Simulation summary

We ran MACE-MPA-0 (machine-learned potential) on Cu2GaVS4 (#82) and found that its bulk modulus B is 70 GPa. We ran EAM (force field) on Fe7Pt9 (I4/mmm) (remark: not the ground state; doubtful: it relaxed to a cell whose proportions differ from the given one's by over 8%) and found that its bulk modulus B is 228 GPa. We ran HISS on SrCd2Au2Al2 (#166) and found that its bulk modulus B is 64 GPa. When Cu3FeS4 (#121) is calculated with PBEsol, the bulk modulus B is 89 GPa. We ran PET-OMat-S (machine-learned potential) on Y3FeSn (#221) and found that its bulk modulus B is 54 GPa. We ran SevenNet-l3i5 (machine-learned potential) on Mn3Si2 (#166) and found that its bulk modulus B is 173 GPa. When Ca2Mo2NO5 (P4/mmm) is calculated with MACE-MPA-0 (machine-learned potential), the bulk modulus B is 161 GPa. We ran PET-OMat-S (machine-learned potential) on La2MoO6 (Ccce) and found that its bulk modulus B is 94 GPa. We ran PBE0 on SrO6Br2 (#15) and found that its bulk modulus B is 29 GPa. When K2MnFCl4 (#123) is calculated with SevenNet-0 (machine-learned potential), the bulk modulus B is 19 GPa. We ran PBEsol on HT-TiPtGe and found that its bulk modulus B is 189 GPa. When La3Fe2Ge4 (#12) is calculated with MACE-MPA-0 (machine-learned potential), the bulk modulus B is 66 GPa.